Computed values

ωB97X-D3(BJ) predicts that gaseous TeMe2⁻ (doublet, anion of: dimethyltellurium) (remark: the ion is at best metastable) has a shortest Te-C distance (center to ligand) of 2.157 Å, a longest Te-C distance (center to ligand) of 2.621 Å and a C-Te-C angle of 79 degrees.